{"compound": "amorphous oxide with a metal composition of In:Ga:Zn = 5:1:3", "system": "nearest metal to an H on metal at an O vacancy holding two H (charge +2)", "method": "LAK ΔSCF on r2SCAN geometries", "remark": "not checked against measurements; a learned potential made the glass; some sites include a lasting rearrangement of the glass", "1σ spread of the In 3d core-level binding-energy shift over 5 sites where that atom is In [eV]": 0.28}
{"compound": "amorphous oxide with a metal composition of In:Ga:Zn = 2:1:1", "system": "metal with a share of the trapped electrons at interstitial H (charge -1; with two electrons trapped on metals)", "method": "LAK ΔSCF on r2SCAN geometries", "remark": "not checked against measurements; a learned potential made the glass; most sites may ionize in a larger cell; some sites aren't minima in HSE06; most sites include a lasting rearrangement of the glass; most sites are probably less stable than at charge +1", "1σ spread of the In 3d core-level binding-energy shift over 45 sites where that atom is In [eV]": 0.31}